DFT results

Al4 As1 N1 P2 (space group Pm), in the Ga4NP2As lattice / PBEsol (remark: without LO-TO splitting) / top zone-centre optical mode: 606 cm-1
ordered Zn0.25Hg0.75Se (space group P-43m) / r2SCAN / average lattice thermal conductivity at room temperature: 0.779 W/mK / directionally averaged lattice thermal conductivity at room temperature without isotope scattering: 0.779 W/mK
K2NiF4-type Rb2ZnF4 (space group I4/mmm) / PET-MAD-S 1.6 (machine-learned potential) / average volume per atom: 16.6 A^3/atom
Cr1 Mo2 Pt8 W1 (space group I4/mmm) / r²SCAN-L / DOS within ~0.4 eV of EF: 0.776 states/eV per atom / near-EF spin polarization: 4.05 % / largest local magnetic moment (spin contribution): 1.941 μ_B
Ba2 Cu1 (space group P-3m1) / r2SCAN (remark: without LO-TO splitting) / top zone-centre optical mode: 108 cm-1
TaRu5Si4 (space group P4/mmm), -0.75% biaxial strain in the (110) plane / PBEsol / average volume per atom: 12.8 A^3/atom
HfS2 (space group R-3m), at 1 GPa / HSE06+D3 / frequency of the lowest Γ-point optical mode (negative values denote imaginary frequencies): 161.1 cm-1
Cd1 Pb3 S6 Sn2 (space group Pm), at a pressure of 3 GPa / PBEsol / maximum first-shell bond length around tin: 2.937 Å / relative volume variation: -4.834 %
ordered In0.75Al0.25As (space group R3m), in the In3AlP4 lattice / r2SCAN / calculated band gap Eg: 1.09 eV
Hg7 S3 Se1 Te3 (space group R3m) / r²SCAN+D4 (remark: doubtful: it includes the strain energy of another functional's geometry) / E_form: -0.19 eV per atom
Al5P4As (space group R3m), on the lattice of Ga5P4As / HSE06 / calculated band gap Eg: 1.99 eV
ε-Bi2O3 (space group Pccn), -3% biaxial strain in the (100) plane / r2SCAN / static εr: 23.5; vs observed: unstrained Bi2O3 (P21/c): static permittivity 18.2 (298 K, at 2 MHz)
F6 Fe1 La1 (space group Fm-3m) / PBEsol / shear modulus (VRH average): 28.60 GPa / Young's modulus (Voigt–Reuss–Hill average): 76.65 GPa / C11: 197.1 GPa / C12: 21.16 GPa / C44: 10.26 GPa / largest local magnetic moment (spin contribution): 4.062 μ_B
NbAg (space group P4/nmm) / LDA / E_form: 0.09 eV per atom
Pb5Se4Te (space group C2/m), +1.5% uniaxial strain along [001], other dimensions held / SevenNet-0 (machine-learned potential) (remark: without LO-TO splitting) / top zone-centre optical mode: 120 cm-1
SrCo2Al3 (space group P6/mmm) / MS-B86bl / average volume per atom: 17.1 A^3/atom